When BiSb3O9 (space group No. 11) is calculated with r2SCAN, the number of electrons in occupied 6s states per Bi atom is 1.9, the occupied Bi 6s band centre relative to the VBM is -8.18 eV, the number of electrons in occupied 6p states per Bi atom is 1.2, the occupied Bi 6p band centre relative to the VBM is -4.12 eV, the number of electrons in occupied 5s states per Sb atom is 0.7 and the occupied Sb 5s band centre relative to the VBM is -8.56 eV.
When Ba2TeS4 (space group No. 11) is calculated with HSE06, the calculated band gap is 2.2 eV.